Computed values

[r2SCAN+U] Cr1 O12 P3 Sr1 Ti1 (space group R3c, No. 161): pressure coefficient of the band gap dE_g/dP = 1.4 meV/GPa, computed volumetric deformation potential of the energy gap = -0.19 eV, computed change in the smallest direct energy gap per unit volumetric strain = -0.52 eV, logarithmic derivative of the magnetic moment with respect to volume = 0.08, bulk modulus B = 136 GPa
[r2SCAN meta-GGA] Ag9 La11 Ni4 (space group Cmmm, No. 65): La 5d PDOS at E_F (states/eV/La atom) = 1.17, La 4f PDOS at E_F (states/eV/La atom) = 0.12, Ni 3d PDOS at E_F (states/eV/Ni atom) = 0.30, Ag 4d PDOS at E_F (states/eV/Ag atom) = 0.063
[r2SCAN meta-GGA] Hf2 In1 Pd3 (space group Cmmm, No. 65): product of resistivity and electron mean free path along the least favourable axis = 34.4 ×10⁻¹⁶ Ω m²
[r2SCAN meta-GGA] V2WIr5 (space group Pbam): V 3d PDOS at E_F (states/eV/V atom) = 0.61, W 5d PDOS at E_F (states/eV/W atom) = 0.86, Ir 5d PDOS at E_F (states/eV/Ir atom) = 0.44